interstitial H near the interface of HfO2 on Si(001), 3.7 Å into the Si from interface 1, the upper (001) face of Si against HfO2, bonded to 2 Si at charge +1, bonded to 1 Si at charge -1 / HSE06 (remark: one site in one model; this method missed its lab check) / isotropic Si-29 hyperfine coupling of the atom with the most spin (charge state 0): -143.5 MHz
H interstitial near the interface of coherent Si<sub>0.75</sub>Ge<sub>0.25</sub> on Si(001), 6.8 Å on the Si side of interface 1, coordinated by 2 Si at charge +1 and by 1 Si at charge -1 / HSE06 (remark: one site in one model; this method missed its lab check) / isotropic Si-29 hyperfine coupling of the atom with the most spin (charge state 0): -109.1 MHz